First-principles data

gaseous AlH2(nBu), name: butyldihydridoaluminium
functional: CCSD(T)//ωB97X-D3(BJ)
remark: not checked against measurements
adiabatic electron affinity (EA_a): 0.26 eV
vertical detachment energy (VDE) of the anion: 0.92 eV

the gas-phase dissociative ionization e⁻ + CuCp(C2Me2) → CuCp⁺ + MeC≡CMe + 2 e⁻, C2Me2: 2-butyne
functional: ωB97M-V//ωB97X-D3(BJ)
remark: not checked against measurements
thermochemical threshold E_th(0 K): 9.08 eV

amorphous indium gallium zinc oxide with an atomic ratio of In:Ga:Zn = 2:1:1, In atom (bonded to 4 O; to 5 O without the defect; 3.56 Å from the defect) at interstitial H (charge -1; as a hydroxyl; nearest metals In at 2.6 Å, In at 2.6 Å, Ga at 2.6 Å, In at 3.0 Å and In at 3.1 Å)
functional: r²SCAN
remark: such values missed their lab check, which had only other elements; a learned potential made the glass; it may ionize in a larger cell; metals trap two of the electrons, and in HSE06 such forms are almost never as stable as charge +1; includes a lasting rearrangement of the glass
C_Q(¹¹⁵In): -325 MHz
electric field gradient asymmetry parameter: 0.15

amorphous Ga-Zn oxide (Ga:Zn = 2:1), O atom (bonded to 2 Ga and 1 Zn; 3.86 Å from the defect) at interstitial H (charge +1; as a hydroxyl; nearest metals Zn at 2.3 Å, Ga at 2.4 Å, Zn at 2.6 Å, Zn at 2.8 Å and Ga at 3.1 Å)
functional: r²SCAN
remark: not checked against measurements; a learned potential made the glass; without the cell's charged background, about 0.2 eV higher per unit of positive charge; with the core hole its sign may differ
O 1s BE shift (initial state only) vs. mean O BE of the defect-free film: -0.12 eV
initial-state O 1s core-level binding energy shift relative to the same atom in the defect-free structure: 0.42 eV